First-principles data

crystal & space group & theory & result \\
\hline
InSiAsO$_{6}$ & P4$_{2}$nm, no. 102 & HSE06 & mean atomic volume 9.7 Å³/atom \\
CsAg$_{3}$Hg$_{2}$SnAs$_{4}$Te$_{2}$Se$_{10}$ & C2, no. 5 & r²SCAN+rVV10 & K$_{0}$ 25 GPa \\